Crystal & Space group & System & Method & Remark & Result \\
\hline
aqueous cleavage of the Ge-O bond of Ge(OH)2F-OSiH3 (a cluster model of SiGe's oxide) by H2O2 (keeping its O-O bond) & - & 3 extra explicit H2O, [etchant] = 1 M, associative pathway & ωB97M-V/C-PCM//B3LYP-D4 & this method missed its lab check & ΔG$_{PC}$ relative to isolated reactants (T = 25 °C) 34.6 kJ/mol \\
CaF$_{2}$ (calcium fluoride) & No. 225 & O$_{\mathrm{F}}$, ground-state structure at each charge state q & r2SCAN meta-GGA & not checked against measurements & relaxation volume ΔV$_{rel}$ of the 0 charge state 2.2 Å³ \\